First-principles data

Q: What does RPBE give for zinc-blende CuCl in F-43m?
A: The electronic permittivity is 4.84.
In experiments on it, the electronic permittivity is 3.57 (square of refractive index).

Task: estimate the DFT-HSE06 result for KTP-type thallium titanyl phosphate.
Answer: theoretical least direct gap 4.11 eV